First-principles data

With rev-vdW-DF2, we obtain for the reaction Rh(EtCp)(CO)2(g) + 5/14 CH3CH(CH3)OH(g) → Rh(s) + 5/7 cyclo[C(CHCH3)CHCHCHCH](g) + 5/14 CH3C(CH2)OH(g) + 2 CH2CO(g) (remark: this method missed its lab check, putting depositions too far uphill) an electronic reaction energy ΔE_r of 2.83 eV, a Gibbs free energy change at 200 °C for gaseous reactants and products each at 1 bar of 1.26 eV, a Gibbs free energy change at 300 °C for gaseous reactants and products each at 1 bar of 0.97 eV and a Gibbs free energy change at 400 °C for gaseous reactants and products each at 1 bar of 0.69 eV. With RPBE//rev-vdW-DF2, we obtain for the reaction Co(tmeda)Cl2(g) + CH3OH(g) → Co(s) + CH3N(CH3)CHCHN(CH3)CH3(g) + HCHO(g) + H2(g) + 2 HCl(g) (tmeda: tetramethylethylenediamine) (remark: this method missed its lab check, putting depositions too far uphill) an electronic reaction energy ΔE_r of 2.47 eV, a Gibbs free energy change at 200 °C for gaseous reactants and products each at 1 bar of -0.06 eV, a Gibbs free energy change at 300 °C for gaseous reactants and products each at 1 bar of -0.47 eV and a Gibbs free energy change at 400 °C for gaseous reactants and products each at 1 bar of -0.89 eV. With r2SCAN+rVV10//rev-vdW-DF2, we obtain for the reaction 2 Ni(iPr-dad)2(g) + 3 Al(CH3CH(CH2)CH3)3(g) → Ni2Al3(s) + 9 CH3C(CH2)CH3(g) + 8 CH3CCH(g) + 8 HCN(g) + 33/2 H2(g) (iPr-dad: 1,4-diisopropyl-1,4-diazabutadiene) (remark: this method missed its lab check, putting depositions too far uphill) an electronic reaction energy ΔE_r of 39.25 eV, a Gibbs free energy change at 200 °C for gaseous reactants and products each at 1 bar of 7.38 eV, a Gibbs free energy change at 300 °C for gaseous reactants and products each at 1 bar of 1.84 eV and a Gibbs free energy change at 400 °C for gaseous reactants and products each at 1 bar of -3.73 eV. Calculations on the reaction Ir(cod)Cp(g) + 1/2 CH3OH(g) → Ir(s) + cod(g) + CpH(g) + 1/2 HCHO(g) (cod: 1,5-cyclooctadiene) with r2SCAN+rVV10//rev-vdW-DF2 (remark: this method missed its lab check, putting depositions too far uphill) yield an electronic reaction energy ΔE_r of 0.59 eV, a Gibbs free energy change at 200 °C for gaseous reactants and products each at 1 bar of -0.42 eV, a Gibbs free energy change at 300 °C for gaseous reactants and products each at 1 bar of -0.61 eV and a Gibbs free energy change at 400 °C for gaseous reactants and products each at 1 bar of -0.80 eV.